When Ga5InP5Sb in P3m1, no. 156 is calculated with SOGGA11 (remark: without LO-TO splitting), the highest zone-center phonon frequency is 365 cm-1.
We ran DFT-PBEsol on Pt3B in P6322, no. 182 (remark: without LO-TO splitting) and found that its highest zone-center phonon frequency is 595 cm-1.
When trigonal GST147 (+1.5% uniaxial strain along [11-20]) is calculated with r2SCAN+rVV10 (remark: without LO-TO splitting), the highest zone-center phonon frequency is 172 cm-1.
When ZnN2F2 in C2/m, no. 12 (at 1 GPa) is calculated with r2SCAN+D3(BJ) (remark: without LO-TO splitting), the highest zone-center phonon frequency is 2425 cm-1.
When PbIrNb in F-43m, no. 216 is calculated with DFT (r2SCAN) (remark: without LO-TO splitting), the highest zone-center phonon frequency is 179 cm-1.
When Sn4Ge7Pb in P3m1 is calculated with GFN1-xTB (tight binding) (remark: without LO-TO splitting), the highest zone-center phonon frequency is 242 cm-1.
When KBC in P63/mmc, no. 194 is calculated with PET-MAD-S 1.6 (machine-learned potential) (remark: without LO-TO splitting), the highest zone-center phonon frequency is 941 cm-1.
When NbNi5 in P-62m is calculated with hybrid DFT (HSE06) (remark: without LO-TO splitting), the highest zone-center phonon frequency is 291 cm-1.
When Ti4TaCN4 in P3m1, no. 156 is calculated with SevenNet-0 (machine-learned potential) (remark: without LO-TO splitting), the highest zone-center phonon frequency is 593 cm-1.
We ran PET-MAD-S 1.6 (machine-learned potential) on SnPtRhSc in I-4m2, no. 119 (remark: without LO-TO splitting) and found that its highest zone-center phonon frequency is 250 cm-1.
We ran hybrid DFT (HSE06) on InTiHf in P4/nmm, no. 129 (on the lattice of HfZrIn) (remark: without LO-TO splitting) and found that its highest zone-center phonon frequency is 174 cm-1.
When Ga4BAs5 in I-4m2, no. 119 (+2% uniaxial strain along [100], other dimensions held) is calculated with hybrid DFT (HSE06) (remark: without LO-TO splitting), the highest zone-center phonon frequency is 579 cm-1.
We ran r2SCAN+rVV10 on CuTlS in P4/nmm, no. 129 (on the lattice of TlCuSe) (remark: without LO-TO splitting) and found that its highest zone-center phonon frequency is 255 cm-1.
When GaAuTe2 in I-42d, no. 122 (on the lattice of AuInTe2) is calculated with DFT (r2SCAN) (remark: without LO-TO splitting), the highest zone-center phonon frequency is 168 cm-1.
We ran AM05 on rock-salt tantalum(IV) carbide (-1.5% biaxial strain in the (110) plane) (remark: without LO-TO splitting) and found that its highest zone-center phonon frequency is 620 cm-1.
We ran DFT (r2SCAN) on Ni4TaHfSi4 in Cmmm, no. 65 (at 5 GPa) (remark: without LO-TO splitting) and found that its highest zone-center phonon frequency is 567 cm-1.
We ran hybrid DFT (HSE06) on CaBaN4 in C2, no. 5 (-1% biaxial strain in the (001) plane) (remark: doubtful: the k-mesh, or the interpolation on it, may be too coarse; without LO-TO splitting) and found that its highest zone-center phonon frequency is 1677 cm-1.
We ran rev-vdW-DF2 on antimony selenide bromide in R3m, no. 160 (remark: without LO-TO splitting) and found that its highest zone-center phonon frequency is 208 cm-1.
When NbAu2 in P6/mmm (at 12 GPa) is calculated with optB86b-vdW (remark: without LO-TO splitting), the highest zone-center phonon frequency is 195 cm-1.
We ran DFT (r2SCAN) on AlLaTe2 in Pm, no. 6 (remark: without LO-TO splitting) and found that its highest zone-center phonon frequency is 279 cm-1.
When Ti3NbSi4 in Pmm2, no. 25 is calculated with DFT-PBEsol (remark: without LO-TO splitting), the highest zone-center phonon frequency is 422 cm-1.
When WTi2 in I4/mmm, no. 139 (+3% biaxial strain in the (001) plane, other dimensions held) is calculated with DFT (r2SCAN) (remark: without LO-TO splitting), the highest zone-center phonon frequency is 266 cm-1.
We ran DFT (r2SCAN) on Cd5BeS4Se2 in Cm, no. 8 (remark: without LO-TO splitting) and found that its highest zone-center phonon frequency is 475 cm-1.
We ran DFT (LDA) on CaBa2Se3 in P-3m1, no. 164 (remark: without LO-TO splitting) and found that its highest zone-center phonon frequency is 222 cm-1.